Computed values

Compound & System & Theory & Remark & Co 2p3/2 BE (vs. E_F, one-point calibration to experiment) [eV] \\
\hline
clean Co(0001) surface & surface Co atom (bonded to H and 9 Co, and to 2 B of the adsorbate; level with the adsorbate-free surface's top heavy atom) beside reacted B2H6 (split into B2H5 (on Co) and H (on Co)), adsorption density 1.19 nm⁻² & RPBE ΔSCF on r2SCAN+rVV10 geometries & its lab check passed, but had no case like this; its calibration, in a metal, may not carry over; other products may be lower; about the mean of a spin-split line & 778.38 \\